Crystal & Symmetry & Method & Result \\
\hline
tetragonal Ga2Cu4MnMg & P4/mmm, tetragonal & DFT-r2SCAN & magnetic moment at the Mn site 3.85 μ_B; magnetic moment at the Cu site 0.03 μ_B \\
triclinic MgMn5CrP6O24 & P1, triclinic & r2SCAN+U & magnetic moment at the Cr site -2.38 μ_B \\
monoclinic NpK2RbCl6 & P21/c, monoclinic & r2SCAN+U & magnetic moment at the Np site 3.70 μ_B \\
tetragonal Al4PtCo3 & P4/mmm, tetragonal & DFT-r2SCAN & magnetic moment at the Pt site -0.03 μ_B \\
tetragonal ScYCa2 & P4mm, tetragonal & DFT-r2SCAN & magnetic moment at the Y site 0.21 μ_B; magnetic moment at the Sc site 0.24 μ_B \\
rhombohedral Co15Cr2Sc2 & R-3m, rhombohedral & DFT-r2SCAN & magnetic moment at the Sc site -0.39 μ_B \\
AgPuO(PO4) & C2/c & DFT-r2SCAN & magnetic moment at the Pu site 3.51 μ_B \\
KNaNpO3 & P21/m & DFT-r2SCAN & magnetic moment at the Np site 2.46 μ_B \\
orthorhombic Ga2V5Nb & Pbam, orthorhombic & DFT-r2SCAN & magnetic moment at the Nb site -0.04 μ_B \\
tetragonal ZnNi6Ti & P4/mmm, tetragonal & DFT-r2SCAN & magnetic moment at the Ti site -0.17 μ_B \\
hexagonal AgEuSb & P63/mmc, hexagonal & r2SCAN+rVV10 & magnetic moment at the Eu site 6.90 μ_B; magnetic moment at the Sb site -0.05 μ_B \\
trigonal Al6Fe10B & P-31m, trigonal & DFT-r2SCAN & magnetic moment at the Al site -0.11 μ_B; magnetic moment at the B site -0.19 μ_B \\
monoclinic WPu3Na4N8 & C2/m, monoclinic & DFT-r2SCAN & magnetic moment at the W site 0.11 μ_B \\
cubic Mn4AgSe8 & F-43m, cubic & DFT-r2SCAN & magnetic moment at the Ag site -0.08 μ_B; magnetic moment at the Mn site 3.55 μ_B \\
Sc12MgFe6 & Im-3 & DFT-r2SCAN & magnetic moment at the Sc site -0.20 μ_B; magnetic moment at the Mg site -0.04 μ_B; magnetic moment at the Fe site 2.07 μ_B \\
tetragonal NiCo2Sc5 & I4/mcm, tetragonal & DFT-r2SCAN & magnetic moment at the Co site -0.70 μ_B; magnetic moment at the Ni site -0.05 μ_B \\